First-principles data

rev-vdW-DF2 run on CH3CH2CH3 adspecies on the Al termination of NiAl(100) finished: adsorption-induced change in zero-point energy = -0.01 eV, net adsorbate charge (Bader partitioning of the electron density) = -0.08 e, ΔWF on adsorption, 1.0 nm² per adsorbate = -0.26 eV, largest harmonic frequency of the adsorbed species = 2999 cm^-1